* amorphous InGaZnO4 of low density (5.53 g/cm³), O atom (bonded to 1 In and 2 Ga; 2.45 Å from the defect) at an O vacancy (charge 0; the missing O was bonded to 2 Ga and 3 Zn; nearest metals Zn at 1.7 Å, Ga at 1.7 Å, Ga at 2.3 Å, Zn at 2.4 Å and Zn at 2.5 Å): LAK on r²SCAN geometries (remark: such values missed their lab check; a learned potential made the glass) quadrupole coupling C_Q of ¹⁷O 4.80 MHz